According to r2SCAN+rVV10, hexagonal MoS₂ (space group P6₃/mmc) (remark: has imaginary modes) has a most imaginary phonon frequency of -20 cm-1 and a highest phonon frequency of 474 cm-1.

At the r2SCAN+U level, orthorhombic Ag₃MnF₈ (space group C222) (remark: has imaginary modes) shows a most imaginary phonon frequency of -19 cm-1.

According to r2SCAN, rhombohedral AgAsS₂O₈ (space group R-3) (remark: has imaginary modes) has a most imaginary phonon frequency of -161 cm-1, a highest phonon frequency of 1255 cm-1 and a highest longitudinal phonon frequency at gamma of 1255 cm-1.

According to r2SCAN, trigonal CaV₂O₆ (space group P-31m) (remark: has imaginary modes) has a most imaginary phonon frequency of -318 cm-1, a highest phonon frequency of 753 cm-1 and a highest longitudinal phonon frequency at gamma of 750 cm-1.

According to r2SCAN, Ag2GeF7 (space group C2/c) (remark: has imaginary modes) has a most imaginary phonon frequency of -30 cm-1, a highest phonon frequency of 656 cm-1 and a highest longitudinal phonon frequency at gamma of 656 cm-1.

According to r2SCAN, orthorhombic SrSn₂F₁₁ (space group Cmmm) (remark: has imaginary modes) has a most imaginary phonon frequency of -39 cm-1, a highest phonon frequency of 660 cm-1 and a highest longitudinal phonon frequency at gamma of 647 cm-1.

At the r2SCAN+U level, monoclinic NaCo₂Mo₂O₁₀H₃ (space group C2/m) (remark: has imaginary modes) shows a most imaginary phonon frequency of -591 cm-1, a highest phonon frequency of 3509 cm-1 and a highest longitudinal phonon frequency at gamma of 3509 cm-1.

At the r2SCAN+rVV10 level, orthorhombic BaTe₃S₆ (space group Cmc2₁) (remark: has imaginary modes) shows a most imaginary phonon frequency of -27 cm-1, a highest phonon frequency of 363 cm-1 and a highest longitudinal phonon frequency at gamma of 363 cm-1.

According to r2SCAN, monoclinic Ba₂SrWO₆ (space group C2/m) (remark: has imaginary modes) has a most imaginary phonon frequency of -21 cm-1 and a highest phonon frequency of 814 cm-1.

At the r2SCAN level, rock-salt InSe (remark: has imaginary modes) shows a most imaginary phonon frequency of -24 cm-1 and a highest phonon frequency of 139 cm-1.

According to r2SCAN+rVV10, tetragonal CsBr₂F (space group P4/mmm) (remark: has imaginary modes) has a most imaginary phonon frequency of -28 cm-1, a highest phonon frequency of 323 cm-1 and a highest longitudinal phonon frequency at gamma of 299 cm-1.

At the r2SCAN+U level, triclinic Pb₂CoTeO₆ (space group P-1) (remark: has imaginary modes) shows a most imaginary phonon frequency of -26 cm-1 and a highest phonon frequency of 706 cm-1.

According to r2SCAN, rhombohedral AlCr₃VSe₈ (space group R3m) (remark: has imaginary modes) has a most imaginary phonon frequency of -331 cm-1 and a highest phonon frequency of 346 cm-1.

At the r2SCAN level, orthorhombic SrTiO₃ (space group Imma) (remark: has imaginary modes) shows a most imaginary phonon frequency of -89 cm-1 and a highest phonon frequency of 837 cm-1.

According to r2SCAN+rVV10, hexagonal CaZrSe₃ (space group P6₃/mmc) (remark: has imaginary modes) has a most imaginary phonon frequency of -99 cm-1.

At the r2SCAN level, orthorhombic PbTiO₃ (space group Imma) (remark: has imaginary modes) shows a most imaginary phonon frequency of -171 cm-1 and a highest phonon frequency of 802 cm-1.

At the r2SCAN+U level, triclinic Ca₂FeTeO₆ (space group P-1) (remark: has imaginary modes) shows a most imaginary phonon frequency of -116 cm-1, a highest phonon frequency of 757 cm-1 and a highest longitudinal phonon frequency at gamma of 757 cm-1.

At the r2SCAN+U level, cubic TiVF₆ (space group Fm-3m) (remark: has imaginary modes) shows a most imaginary phonon frequency of -32 cm-1, a highest phonon frequency of 636 cm-1 and a highest longitudinal phonon frequency at gamma of 636 cm-1.

According to r2SCAN, monoclinic La₂Bi₄O₉ (space group C2) (remark: has imaginary modes) has a most imaginary phonon frequency of -120 cm-1, a highest phonon frequency of 601 cm-1 and a highest longitudinal phonon frequency at gamma of 600 cm-1.

According to r2SCAN, rhombohedral SrAg₆F₈ (space group R-3) (remark: has imaginary modes) has a most imaginary phonon frequency of -13 cm-1 and a highest phonon frequency of 374 cm-1.

At the r2SCAN+U level, cubic Ca₃Mn₂V₃O₁₂ (space group Ia-3d) (remark: has imaginary modes) shows a most imaginary phonon frequency of -449 cm-1.

At the r2SCAN level, orthorhombic Ca₂Cu₃O₅ (space group Immm) (remark: has imaginary modes) shows a most imaginary phonon frequency of -176 cm-1, a highest phonon frequency of 648 cm-1 and a highest longitudinal phonon frequency at gamma of 648 cm-1.

At the r2SCAN level, Na2Cr2US6 (space group C2/m) (remark: has imaginary modes) shows a most imaginary phonon frequency of -77 cm-1.

According to r2SCAN+U+rVV10, monoclinic Bi₂NiF₈ (space group C2/m) (remark: has imaginary modes) has a most imaginary phonon frequency of -14 cm-1, a highest phonon frequency of 481 cm-1 and a highest longitudinal phonon frequency at gamma of 481 cm-1.